Calculated properties

Ba2Bi3 (Immm, No. 71); GGA-PBE; crystal density: 7.53 g cm⁻³; atomization energy per atom: 3.06 eV/atom; Fermi-level density of states: 0.49 per eV per atom
CsMnF4 (P4/mbm); r²SCAN; crystal density: 4.32 g cm⁻³; energy relative to competing phases: -4 meV/atom; atomization energy per atom: 4.25 eV/atom
Ruddlesden-Popper Ba2PbO4 (I4/mmm); r2SCAN+rVV10; crystal density: 7.39 g cm⁻³; energy relative to competing phases: -21 meV/atom; atomization energy per atom: 5.00 eV/atom [experimental value: density = 7.34 g/cm³ (tetragonal)]
LuHfReNi (F-43m, No. 216); r²SCAN; crystal density: 14.30 g cm⁻³; atomization energy per atom: 5.97 eV/atom; Fermi-level density of states: 0.30 per eV per atom
Ca2ReH6 (Fm-3m, No. 225); r²SCAN; crystal density: 4.61 g cm⁻³; atomization energy per atom: 3.33 eV/atom
CoMnS2 (P63mc); r²SCAN; crystal density: 3.77 g cm⁻³; energy relative to competing phases: 29 meV/atom; atomization energy per atom: 4.25 eV/atom
Pb2YbCl6 (C2/m, No. 12); r²SCAN; crystal density: 5.09 g cm⁻³; atomization energy per atom: 3.50 eV/atom; Fermi-level density of states: 0.46 per eV per atom
Ba2MnSbO6 (I4/mmm, No. 139); r2SCAN+U; crystal density: 6.74 g cm⁻³
FeCoRuP (P4/nmm, No. 129); r²SCAN; crystal density: 8.62 g cm⁻³; energy relative to competing phases: 261 meV/atom; atomization energy per atom: 4.93 eV/atom; Fermi-level density of states: 0.37 per eV per atom
RbSbO3 (R-3, No. 148); r2SCAN+rVV10; crystal density: 5.19 g cm⁻³; energy relative to competing phases: -47 meV/atom; atomization energy per atom: 4.23 eV/atom
Na2Mn2OSe2 (I4/mmm); r²SCAN; crystal density: 4.25 g cm⁻³; energy relative to competing phases: 7 meV/atom; atomization energy per atom: 3.75 eV/atom
ReO2Cl2 (C2/m); r2SCAN+rVV10; crystal density: 5.07 g cm⁻³; energy relative to competing phases: 48 meV/atom; atomization energy per atom: 4.57 eV/atom
K2CoSe2 (Ibam, No. 72); r2SCAN+rVV10; crystal density: 3.48 g cm⁻³; energy relative to competing phases: -56 meV/atom; atomization energy per atom: 3.44 eV/atom
Mn4AsBr5 (C2, No. 5); r2SCAN+U+rVV10; crystal density: 3.92 g cm⁻³; energy relative to competing phases: 40 meV/atom
Mg2AlB2 (R-3m, No. 166); r²SCAN; crystal density: 2.41 g cm⁻³; atomization energy per atom: 3.96 eV/atom; Fermi-level density of states: 0.25 per eV per atom
AcBO3 (Pnma); r²SCAN; crystal density: 7.01 g cm⁻³; energy relative to competing phases: -145 meV/atom; atomization energy per atom: 7.01 eV/atom
ArK2Te (Fm-3m, No. 225); r2SCAN+rVV10; crystal density: 2.90 g cm⁻³; energy relative to competing phases: 11 meV/atom; atomization energy per atom: 2.01 eV/atom
Mg2Hg (Pnma); GGA-PBE; crystal density: 6.38 g cm⁻³; energy relative to competing phases: -17 meV/atom; atomization energy per atom: 1.27 eV/atom; Fermi-level density of states: 0.38 per eV per atom
ThHf2Te6 (R-3, No. 148); r2SCAN+rVV10; crystal density: 7.37 g cm⁻³; atomization energy per atom: 4.94 eV/atom
Ni2NbAl (Fm-3m); r²SCAN; crystal density: 7.49 g cm⁻³; energy relative to competing phases: 19 meV/atom; atomization energy per atom: 5.28 eV/atom; Fermi-level density of states: 0.54 per eV per atom
ScMnCo4 (F-43m, No. 216); r²SCAN; crystal density: 7.15 g cm⁻³; atomization energy per atom: 4.60 eV/atom; Fermi-level density of states: 1.045 per eV per atom
ZrMnRh2 (Fm-3m, No. 225); r²SCAN; crystal density: 9.20 g cm⁻³; energy relative to competing phases: -79 meV/atom; atomization energy per atom: 5.72 eV/atom; Fermi-level density of states: 0.29 per eV per atom
Sc2Fe2Si2C (C2/m, No. 12); r²SCAN; crystal density: 4.72 g cm⁻³; energy relative to competing phases: -11 meV/atom; atomization energy per atom: 5.49 eV/atom; Fermi-level density of states: 0.48 per eV per atom
Cs2SrTl4Bi2 (I4/mmm, No. 139); GGA-PBE; crystal density: 6.77 g cm⁻³; energy relative to competing phases: 45 meV/atom; atomization energy per atom: 2.09 eV/atom
Ag2AuCl4 (Cmmm, No. 65); r2SCAN+rVV10; crystal density: 5.81 g cm⁻³; atomization energy per atom: 2.74 eV/atom; Fermi-level density of states: 0.13 per eV per atom
K2PtTe2 (Immm, No. 71); r2SCAN+rVV10; crystal density: 5.52 g cm⁻³; energy relative to competing phases: -48 meV/atom; atomization energy per atom: 3.53 eV/atom
VMnCoGa (F-43m, No. 216); GGA-PBE; crystal density: 8.21 g cm⁻³; energy relative to competing phases: 30 meV/atom; atomization energy per atom: 4.50 eV/atom; Fermi-level density of states: 0.12 per eV per atom
Rb3Ca2MgBi3 (Cmme, No. 67); r2SCAN+rVV10; crystal density: 4.59 g cm⁻³; energy relative to competing phases: 6 meV/atom; atomization energy per atom: 2.61 eV/atom
Mg3BN3 (P6_3/m, No. 176); r²SCAN; crystal density: 2.96 g cm⁻³; energy relative to competing phases: 40 meV/atom; atomization energy per atom: 4.68 eV/atom [experimental value: Mg3BN3 (hexagonal, Mg3BN3(I), low-pressure phase, P63/mmc): density = 2.39 g/cm³]
TlMnO3 (Pnma, No. 62); r2SCAN+U; crystal density: 8.95 g cm⁻³; energy relative to competing phases: 46 meV/atom; Fermi-level density of states: 0.13 per eV per atom
K2SO3 (P-3m1, No. 164); r²SCAN; crystal density: 2.47 g cm⁻³; energy relative to competing phases: 86 meV/atom; atomization energy per atom: 4.06 eV/atom
U5P2S3 (R-3m, No. 166); r²SCAN; crystal density: 10.08 g cm⁻³; energy relative to competing phases: 4 meV/atom; atomization energy per atom: 5.91 eV/atom; Fermi-level density of states: 0.75 per eV per atom